According to r²SCAN, α-In<sub>2</sub>Se<sub>3</sub>-type AlInSe<sub>3</sub> QL, atomic order Se-Al-Se-In-Se (bottom first) (relaxed from a polar start, fourfold metal below and sixfold above) (remark: not checked against measurements; another form is lower than the polar one) has a lattice constant of 3.930 Å, a thickness between its outer atomic planes of 6.43 Å, a height of the middle anion above the metals' mean of 0.275 Å, an out-of-plane 2D polarization (positive upward) of -13.62 pC/m and an electrostatic potential step (vacuum above minus below) of -1.538 V.
At the DFT-LDA level, a 6-layer WS<sub>2</sub> stack with AbA CaC AbA BcB AbA BcB stacking (sites lettered from the bottom, anions in capitals) (remark: not checked against measurements) shows a lattice constant (fixed at the lone layer's) of 3.131 Å, an electrostatic potential step (vacuum above minus below) of -78.4 mV and an out-of-plane 2D polarization (positive upward) of -0.694 pC/m.
At the optB86b-vdW level, a bilayer of WSiGeN4 (N-Ge-N-W-N-Si-N from the bottom) on WSiGeN4 (N-Si-N-W-N-Ge-N from the bottom) sliding from AbBcBbA BaAcAaB to AbBcBbA CbBaBbC stacking (sites lettered from the bottom, anions in capitals) (remark: not checked against measurements) shows a lattice constant (fixed at the lone layer's) of 2.957 Å and a peak interlayer shear stress (out of AbBcBbA BaAcAaB stacking) of 958 MPa.
At the DFT-LDA level, a bilayer of H-WSTe (S-W-Te from the bottom) on H-WSTe (Te-W-S from the bottom) sliding from AbA BaB to AbA CbC stacking (sites lettered from the bottom, anions in capitals) (remark: not checked against measurements) shows a lattice constant (fixed at the lone layer's) of 3.300 Å, a sliding barrier (out of AbA CbC stacking) of 17.52 meV per unit cell, a sliding barrier per area (out of AbA CbC stacking) of 1.858 meV/Å², a sliding barrier (out of AbA BaB stacking) of 16.39 meV per unit cell and a peak interlayer shear stress (out of AbA CbC stacking) of 549 MPa.
According to DFT-LDA, a CuInP2S6-type monolayer of CuScP2Se6 (relaxed from a polar start, dipole pointing up) (remark: not checked against measurements; it has no polar well) has a lattice constant of 6.225 Å, a thickness between its outer atomic planes of 3.34 Å and an electrostatic potential step (vacuum above minus below) of -0.003 V.
At the DFT-LDA level, a bilayer of GaSe-type GaInSe2 (Se-In-Ga-Se from the bottom) on ZrSe2 sliding from AbC AccA to AbC BaaB stacking (sites lettered from the bottom, anions in capitals, strained to a common lattice) (remark: not checked against measurements) shows a lattice constant of 3.766 Å, a change in the electrostatic potential step (vacuum above minus below) of -113.1 mV, a switchable 2D polarization (half the magnitude of the change in the vertical dipole per area) of 0.501 pC/m, a sliding barrier (out of AbC AccA stacking) of 28.57 meV per unit cell, a sliding barrier per area (out of AbC AccA stacking) of 2.326 meV/Å² and a sliding barrier (out of AbC BaaB stacking) of 3.43 meV per unit cell.
According to rev-vdW-DF2, a bilayer of H-MoSTe (S-Mo-Te from the bottom) on H-MoSTe (Te-Mo-S from the bottom) sliding from AbA BaB to AbA CbC stacking (sites lettered from the bottom, anions in capitals) (remark: not checked against measurements) has a lattice constant (fixed at the lone layer's) of 3.342 Å.
At the optB86b-vdW level, a bilayer of GaSe-type GaInSe2 (Se-Ga-In-Se from the bottom) on GaSe-type GaInSe2 (Se-In-Ga-Se from the bottom) sliding from AbbA BaaB to AbbA CbbC stacking (sites lettered from the bottom, anions in capitals) (remark: not checked against measurements) shows a lattice constant (fixed at the lone layer's) of 3.893 Å.
According to DFT-LDA, an α-In2Se3-type monolayer of In2Se2Te (Se-In-Te-In-Se from the bottom) (relaxed from a polar start, fourfold metal below and sixfold above) (remark: not checked against measurements; another form is lower than the polar one) has a lattice constant of 4.055 Å.
At the rev-vdW-DF2 level, 6-layer MoS<sub>2</sub> stacked AbA BcB AbA BcB CaC AbA from bottom to top (sites lettered from the bottom, anions in capitals) (remark: not checked against measurements) shows a lattice constant (fixed at the lone layer's) of 3.163 Å, an electrostatic potential step (vacuum above minus below) of -190.1 mV and an out-of-plane 2D polarization (positive upward) of -1.683 pC/m.
According to DFT-LDA, 5-layer MoSe<sub>2</sub> with AbA BcB AbA BcB CaC stacking (sites lettered from the bottom, anions in capitals) (remark: not checked against measurements) has a lattice constant (fixed at the lone layer's) of 3.244 Å, an electrostatic potential step (vacuum above minus below) of -139.0 mV and an out-of-plane 2D polarization (positive upward) of -1.231 pC/m.
According to optB86b-vdW, a 3-layer stack of α-In2Se3-type Ga2Se3 (fourfold side down) in AbBcA BcCaB CaAbC stacking (sites lettered from the bottom, anions in capitals) (remark: not checked against measurements) has a lattice constant (fixed at the lone layer's) of 3.800 Å.